Simulation summary

| Compound | Case | Functional | Remark | Eb(solute–V_Ir), neighbouring pair, positive for attraction [eV] | Hopping barrier to a neighbouring vacant Ir site [eV] |
|---|---|---|---|---|---|
| Pd substituted at the Ir position in non-crystalline Ir₄₅Ta₅₅ | averaged over sites | RPBE on r2SCAN geometries | not checked against measurements; a learned potential made the glass; only 2 sites gave a value; sites were chosen for an easy hop of the host's atom | -0.01 | 0.76 |